amorphous In-Ga-Zn oxide (In:Ga:Zn = 2:1:3), O atom (bonded to 4 Zn; 3.48 Å from the defect) at interstitial H (charge +1; as a hydroxyl; nearest metals Zn at 2.4 Å, Zn at 2.5 Å, Zn at 2.6 Å, Ga at 2.9 Å and Zn at 3.2 Å)
functional: r2SCAN meta-GGA
remark: such values missed their lab check; a learned potential made the glass; includes a lasting rearrangement of the glass
¹⁷O quadrupole coupling constant (C_Q): 2.62 MHz
asymmetry η_Q of the quadrupole coupling tensor: 0.38

amorphous In-Ga mixed oxide with a molar In-to-Ga ratio of 1:5, O atom (bonded to 3 Ga; 3.70 Å from the defect) (the lower in coupling of 2 such) at an O vacancy holding one H (charge -1; as H on metal; the missing O was bonded to 4 Ga; nearest metals Ga at 1.4 Å, Ga at 1.8 Å, Ga at 2.3 Å, Ga at 2.5 Å and Ga at 3.3 Å)
functional: LAK on r2SCAN geometries
remark: such values missed their lab check; a learned potential made the glass; it may ionize in a larger cell; metals trap two of the electrons, and in HSE06 such forms are almost never as stable as charge +1
¹⁷O quadrupole coupling constant (C_Q): 2.96 MHz

amorphous Ga-Zn mixed oxide with a molar Ga-to-Zn ratio of 5:1, O atom (bonded to 3 Ga at 1.82 to 1.89 Å), no defects, quench #3
functional: r2SCAN meta-GGA
remark: such values missed their lab check; a learned potential made the glass
¹⁷O quadrupole coupling constant (C_Q): 4.01 MHz
asymmetry η_Q of the quadrupole coupling tensor: 0.86

amorphous In-Zn mixed oxide with a molar In-to-Zn ratio of 1:5, O atom (bonded to 1 In and 3 Zn; 3.01 Å from the defect) at interstitial H (charge +1; as a hydroxyl; nearest metals Zn at 2.2 Å, Zn at 2.4 Å, Zn at 2.6 Å, Zn at 2.7 Å and In at 2.8 Å)
functional: LAK on r2SCAN geometries
remark: such values missed their lab check; a learned potential made the glass
¹⁷O quadrupole coupling constant (C_Q): -1.45 MHz

InGaZnO4 quenched into the amorphous state at 3 K ps⁻¹, O atom (neighbours Ga at 1.80 Å (which has 4 O), Zn at 1.96 Å (4 O), Zn at 1.99 Å (5 O); 3.98 Å from the defect) at an O vacancy holding one H (charge -1; as H on metal; the missing O was bonded to 2 In and 2 Zn; nearest metals In at 1.7 Å, Zn at 1.9 Å, In at 2.1 Å, Zn at 2.4 Å and Ga at 3.4 Å)
functional: HSE06 on r2SCAN geometries
remark: such values missed their lab check; a learned potential made the glass; it may ionize in a larger cell; metals trap two of the electrons, and in HSE06 such forms are almost never as stable as charge +1
¹⁷O quadrupole coupling constant (C_Q): -4.81 MHz
asymmetry η_Q of the quadrupole coupling tensor: 0.87

amorphous In-Ga-Zn oxide (In:Ga:Zn = 1:4:1), O atom (bonded to 1 In and 2 Ga at 1.83 to 2.07 Å), defect-free, quenched sample 8
functional: HSE06 on r2SCAN geometries
remark: such values missed their lab check; a learned potential made the glass
¹⁷O quadrupole coupling constant (C_Q): 6.09 MHz

amorphous In-Zn mixed oxide with a molar In-to-Zn ratio of 2:1, O atom (bonded to 4 In at 2.13 to 2.29 Å), no defects, quench #4
functional: r2SCAN meta-GGA
remark: such values missed their lab check; a learned potential made the glass
¹⁷O quadrupole coupling constant (C_Q): -1.37 MHz
asymmetry η_Q of the quadrupole coupling tensor: 0.80

amorphous In-Zn mixed oxide with a molar In-to-Zn ratio of 1:2, O atom (bonded to 1 In and 3 Zn; to 5 Zn without the defect; 3.77 Å from the defect) at interstitial H (charge -1; as a hydroxyl; nearest metals Zn at 2.5 Å, Zn at 2.5 Å, In at 2.7 Å, In at 2.9 Å and Zn at 3.0 Å)
functional: HSE06 on r2SCAN geometries
remark: such values missed their lab check; a learned potential made the glass; it may ionize in a larger cell; metals trap two of the electrons, and in HSE06 such forms are almost never as stable as charge +1; includes a lasting rearrangement of the glass
¹⁷O quadrupole coupling constant (C_Q): 2.18 MHz

amorphous Ga-Zn mixed oxide with a molar Ga-to-Zn ratio of 1:1, O atom (bonded to 2 Ga and 1 Zn; 3.00 Å from the defect) at an O vacancy (charge 0; the missing O was bonded to 2 Ga and 1 Zn; nearest metals Ga at 1.5 Å, Ga at 1.7 Å, Ga at 3.5 Å, Ga at 3.6 Å and Zn at 3.6 Å)
functional: r2SCAN meta-GGA
remark: such values missed their lab check; a learned potential made the glass; includes a lasting rearrangement of the glass
¹⁷O quadrupole coupling constant (C_Q): 4.75 MHz
asymmetry η_Q of the quadrupole coupling tensor: 0.40

amorphous 2:3:1 indium-gallium-zinc oxide, O atom (bonded to 2 In and 1 Ga; 2.56 Å from the defect) at an O vacancy with one H 4.2 Å away (charge -1; as H on metal; the missing O was bonded to 2 In and 2 Ga; the metals nearest to the vacant site are In at 1.6 Å, Zn at 1.8 Å, Ga at 1.9 Å, Ga at 3.1 Å and Ga at 3.6 Å)
functional: r2SCAN meta-GGA
remark: such values missed their lab check; a learned potential made the glass; it may ionize in a larger cell; metals trap two of the electrons, and in HSE06 such forms are almost never as stable as charge +1
¹⁷O quadrupole coupling constant (C_Q): 4.96 MHz
asymmetry η_Q of the quadrupole coupling tensor: 0.55

amorphous Ga-Zn mixed oxide with a molar Ga-to-Zn ratio of 1:2, O atom (bonded to 1 Ga and 2 Zn at 1.84 to 2.01 Å), no defects, quench #7
functional: r2SCAN meta-GGA
remark: such values missed their lab check; a learned potential made the glass
¹⁷O quadrupole coupling constant (C_Q): -3.80 MHz
asymmetry η_Q of the quadrupole coupling tensor: 0.55

amorphous 3:1:1 indium-gallium-zinc oxide, O atom (bonded to 3 In; 2.96 Å from the defect) at an O vacancy holding two H (charge +2; as one H on metal and a hydroxyl; the missing O was bonded to 1 In and 2 Ga; nearest metals Ga at 1.9 Å, Ga at 2.2 Å, In at 2.8 Å, In at 3.4 Å and In at 3.5 Å)
functional: r2SCAN meta-GGA
remark: such values missed their lab check; a learned potential made the glass
¹⁷O quadrupole coupling constant (C_Q): 5.22 MHz
asymmetry η_Q of the quadrupole coupling tensor: 0.46